Calculated properties

| crystal | space group | system | functional | remark | result |
|---|---|---|---|---|---|
| Pb2FeBiO6 | C2/m | (010) surface plane, film thickness 8.5 Å | r²SCAN+rVV10 | not the ground state; doubtful: it includes the strain energy of another functional's geometry | surface formation energy 0.86 J/m^2 |
| ZrTa2WC4 | C2/m | - | PBEsol | - | average volume per atom 11.1 A^3/atom |
| NbW2MoCo8 | P-4m2 | neutral V_Co (site 2 of 2), 24-atom cell, μi = μi(pure element) | BEEF-vdW | doubtful: it includes the strain energy of another functional's geometry | formation energy 1.73 eV |
| CuGaOS | P21/c | (110) surface plane, film thickness 8.9 Å | rMS-RPBEl | - | VBM depth below vacuum 5.00 eV |
| InAl4GaSe5S | Cm | - | LDA | doubtful | average electron effective mass 0.40 m_0 |
| Ag3BrI2 | Imm2 | (010) surface, 13.5 Å film | r²SCAN+D4 | - | VBM depth below vacuum 6.20 eV |
| Na2PdCl6 | R-3 | ultrathin sheet, layer count 1 | rVV10 | - | EA 6.23 eV |
| Y5Bi4Se | I4/m | (110) surface, 6.9 Å film | r2SCAN | - | density of states N(E) averaged over approximately EF ± 0.2 eV 0.425 states/eV per atom |